Simulation summary

Crystal & Symmetry & Case & lab value & Method & Remark & Result \\
\hline
triclinic MnHf3Ti7WO24 & P1, no. 1 & - & - & r2SCAN & - & computed bandgap energy 1.4 eV \\
Y2RuCu & Fm-3m & - & - & r2SCAN & - & crystallographic density D_x 7.09 g/cm^3; energy above the lowest-energy combination of other phases 10 meV per atom; cohesive energy E_c 4.91 eV/atom; DOS at E_F 0.54 per eV per atom \\
cubic Mg6TiO8(3 1 1) slab & Fm-3m, no. 225 & - & - & the study of a molecule's splitting in DFT (r²SCAN, on a path from the gas that only a learned potential relaxed) & on (311) & r2SCAN H2(g) dissociative chemisorption barrier 0 eV \\
rhombohedral LiBaLaMoO6(2-1-16) slab & R3, no. 146 & - & - & r2SCAN & - & E_surf 0.8 J m-2 \\
triclinic Nd2Ge3O9 & P-1, no. 2 & - & - & HSE06 & 4f levels left out & computed E_g^dir 5.14 eV \\
La6SiTe5 & P-3m1 & - & - & r²SCAN+D4 & - & ΔE_f -1.7 eV/atom \\
chalcopyrite InGaAs2 & - & neutral vacant indium site & - & r²SCAN with the RPA's correction & - & formation energy of a neutral In vacancy including the random phase approximation correction 3.75 eV \\
KGd3O2NI3 & Fmmm & - & - & HSEsol & - & computed bandgap energy 3.1 eV \\
tetragonal SrLaAlTiO6 & I-4, no. 82 & - & - & r2SCAN & - & atomic volume 11 A^3/atom \\
rhombohedral ScZr2NbC2N2 & R-3m, no. 166 & - & - & r2SCAN & - & net spin moment 0.0 μ_B/atom \\
orthorhombic YGe & Cmcm, no. 63 & - & - & r2SCAN & - & mean formation energy of a set of vacancies 1.63 eV \\
tetragonal MgGaAlSnN4 & P-42_1c, no. 114 & - & - & r2SCAN & - & bulk modulus K 160 GPa \\
NiO & Fm-3m & - & band gap = 3.6 eV (direct) & HSE06 & - & computed bandgap energy 4.6 eV \\
triclinic B3ON2F & P1, no. 1 & - & - & r²SCAN+rVV10 & - & computed bandgap energy 5.3 eV \\
cubic SrMgNi4 & F-43m, no. 216 & - & - & r2SCAN & - & atomic volume 15 A^3/atom \\
Sr2ScTaO6 & P21/c & - & - & r2SCAN & - & crystallographic density D_x 6.31 g/cm^3; energy above the lowest-energy combination of other phases -77 meV per atom; cohesive energy E_c 6.75 eV/atom \\
monoclinic NaGeSiN3 & P2_1, no. 4 & - & - & r²SCAN+rVV10 & - & ΔE_f -0.8 eV/atom \\
triclinic SnGe9 & P-1, no. 2 & - & - & r2SCAN & - & net spin moment 0.0 μ_B/atom \\
hexagonal V5Ge3(0001) slab & P6_3/mcm, no. 193 & slab: large & - & r2SCAN & - & ΔE_H* (r2SCAN) -1.00 eV; ΔE_N* (r2SCAN) -2.23 eV; r2SCAN-calculated ΔΔE_ads(H − N) 1.23 eV \\
Li2Sr3CaY2Mg10N12 & P3m1 & - & - & a fit to the RPA's screening (on r²SCAN's bands) & - & range-separation parameter of the model dielectric function 1.31 Å⁻¹ \\
Zn5S3F4 & P-4m2 & - & - & HSE06 & - & computed E_g^dir 4.12 eV \\
chalcopyrite LiGaTe2 & I-42d & - & - & r²SCAN+rVV10 & - & bulk modulus K 32 GPa \\
tetragonal BaZr4Tc3Sb & P4/nmm, no. 129 & - & - & r2SCAN & - & ΔE_f -0.6 eV/atom \\
monoclinic KFe5Si2O12 & C2, no. 5 & - & - & r²SCAN+U & - & atomic volume 13 A^3/atom \\
Ni2ThO4 & P4/nmm & - & - & r²SCAN+U & - & modulus of rigidity (G) 80 GPa; tensile modulus 209 GPa \\
orthorhombic BeAl2SiO6 & Pnma, no. 62 & - & - & r2SCAN & - & modulus of rigidity (G) 171 GPa; tensile modulus 418 GPa \\
rhombohedral AgIn26As26I & R3m, no. 160 & - & - & PBEsol & - & crystallographic density D_x 5.59 g/cm^3; energy above the lowest-energy combination of other phases 22 meV per atom; DOS at E_F 0.01 per eV per atom \\
BaHgS2 & I4/mcm & (112) surface & - & r²SCAN+rVV10 & - & ionization potential 5.4 eV \\
tetragonal Sr5Ge3 & I4/mcm, no. 140 & face: (1 1 2) & - & r2SCAN & - & minimum surface energy among terminations of the (112) plane 0.61 J m-2 \\
orthorhombic Ba3Ru2O9 & Cmcm, no. 63 & - & - & r2SCAN & - & bulk modulus K 65 GPa \\
rhombohedral K6CdAs2Se & R-3m, no. 166 & - & - & HSE06 & - & computed bandgap energy 1.4 eV \\
triclinic La11AgNb4O28 & P1, no. 1 & - & - & HSE06 & - & computed bandgap energy 2.5 eV \\